DFT results

## nickel disilicide in No. 225, Cu impurity, chemical-potential range limited by precipitation of the pure elements or by vacancies forming spontaneously, without other compounds as competing phases
PBEsol on r²SCAN geometries results
remark: the same calculation in r2SCAN missed its lab check
equilibrium activation energy of diffusion by Si vacancies, from its most stable site (Ni-rich): 1.78 eV
equilibrium activation energy of diffusion by Si vacancies, from its most stable site (Si-rich): 2.46 eV

## tantalum disilicide in No. 180, Bi impurity, chemical-potential range limited by precipitation of the pure elements or by vacancies forming spontaneously, without other compounds as competing phases
RPBE on r²SCAN geometries results
remark: the same calculation in r2SCAN missed its lab check
equilibrium activation energy of diffusion by Si vacancies, from its most stable site (Ta-rich): 1.61 eV
equilibrium activation energy of diffusion by Si vacancies, from its most stable site (Si-rich): 2.28 eV